Simulation summary

Formula & Space group & Method & Result \\
\hline
monoclinic EuYbI4 & P2/m & r2SCAN+rVV10 & E$_{exf}$ per unit area 11.0 meV/Å²; exfoliation energy 65 meV/atom; ionization potential of the 2D sheet 3.74 eV \\
C$_8$H$_5$CoKO$_5$ & C2/c, No. 15 & r2SCAN+rVV10 & E$_{exf}$ per unit area 16.3 meV/Å²; exfoliation energy 17 meV/atom; ionization potential of the 2D sheet 3.01 eV; χ (monolayer) 1.54 eV \\
PuHICl & R3m & r2SCAN+rVV10 & E$_{exf}$ per unit area 13.9 meV/Å²; exfoliation energy 48 meV/atom; work function difference ΔΦ between the two faces of the monolayer 0.13 eV; layer thickness between outermost atomic planes 3.90 Å \\
monoclinic PdTiSe4 & P2/m & r2SCAN+rVV10 & E$_{exf}$ per unit area 22.2 meV/Å²; exfoliation energy 82 meV/atom; monolayer density of states at the Fermi level 0.24 per eV per atom; monolayer band overlap 0.26 eV; Φ$_{monolayer}$ 5.43 eV \\
C9H9NNaO7PS & P-1 & r2SCAN+rVV10 & E$_{exf}$ per unit area 13.6 meV/Å²; exfoliation energy 17 meV/atom; ionization potential of the 2D sheet 5.24 eV; χ (monolayer) 3.02 eV \\
triclinic UH12C8O6 & P-1 & r2SCAN+rVV10 & E$_{exf}$ per unit area 14.9 meV/Å²; exfoliation energy 33 meV/atom; ionization potential of the 2D sheet 7.33 eV; χ (monolayer) 4.47 eV \\
lead tin bromide PbSnBr$_4$ & C2/m, No. 12 & r2SCAN+rVV10 & E$_{exf}$ per unit area 10.9 meV/Å²; exfoliation energy 60 meV/atom; exfoliation energy E$_{exf}$ referenced to a more stable stacking sequence 11.1 meV/Å² \\
In(SeH)Se & Cc & r2SCAN+rVV10 & E$_{exf}$ per unit area 14.0 meV/Å²; exfoliation energy 49 meV/atom; work function difference ΔΦ between the two faces of the monolayer 0.36 eV; layer thickness between outermost atomic planes 3.77 Å; strain ε of the layer when freed from the bulk 0.0 % \\
bismuth gallium telluride BiGaTe & Cm, No. 8 & r2SCAN+rVV10 & E$_{exf}$ per unit area 17.0 meV/Å²; exfoliation energy 81 meV/atom; work function difference ΔΦ between the two faces of the monolayer 0.56 eV; layer thickness between outermost atomic planes 4.17 Å; strain ε of the layer when freed from the bulk 0.0 % \\
PdTeBrCl & P-1, No. 2 & r2SCAN+rVV10 & E$_{exf}$ per unit area 18.6 meV/Å²; exfoliation energy 63 meV/atom; ionization potential of the 2D sheet 6.87 eV \\
hafnium vanadium selenide HfVSe$_4$ & P2/m, No. 10 & r2SCAN+rVV10 & E$_{exf}$ per unit area 18.8 meV/Å²; exfoliation energy 70 meV/atom; exfoliation energy E$_{exf}$ referenced to a more stable stacking sequence 21.5 meV/Å²; monolayer density of states at the Fermi level 0.22 per eV per atom; Φ$_{monolayer}$ 5.78 eV \\
C$_{12}$H$_{10}$Mn$_2$N$_4$O$_{10}$ & P2$_1$/c, No. 14 & r2SCAN+rVV10 & E$_{exf}$ per unit area 38.4 meV/Å²; exfoliation energy 61 meV/atom; ionization potential of the 2D sheet 4.54 eV; χ (monolayer) 2.99 eV \\